{"compound": "H-terminated Si(100)-(2×1) with one H per dimer atom", "system": "reaction Si-H* + TaCl5 → Si-TaCl4* + HCl (ligand exchange on a hydrogen-ended surface), 1.18 nm² cell", "method": "r2SCAN+rVV10", "change in the cell's outward dipole (at the transition state, from the surface before the step) [e Å]": -0.12, "Hirshfeld charge of the reacting Si atom (at the transition state) [e]": -0.08, "Hirshfeld charge of the reacting H atom (at the transition state) [e]": 0.02, "Hirshfeld charge of the reacting Ta atom (at the transition state) [e]": 0.73, "Hirshfeld charge of the reacting Cl atom (at the transition state) [e]": -0.03, "change in the cell's outward dipole (after the step, with any gaseous product gone, from the surface before the step) [e Å]": -0.02}